Computed values

With r2SCAN, we obtain for platinum dialuminide (Fm-3m) (CaF2 prototype, tensile axis ∥ [221], all other σij = 0) (remark: not checked against measurements; approximate; only a few wavevectors were tested) a true stress at the first instability (by a soft phonon) of 12.6 GPa and an engineering tensile strain at the first instability of 11.5 %.